An O atom (bonded to 1 In, 2 Ga and 1 Zn at 1.88 to 2.28 Å) in a-InGaZnO4 obtained at a quenching rate of 270 K ps⁻¹ (defect-free, melt-quenched sample 6) was studied in HSE06 on r2SCAN geometries (remark: such values missed their lab check; a learned potential made the glass), where its ¹⁷O NMR quadrupolar coupling parameter C_Q equals 3.54 MHz.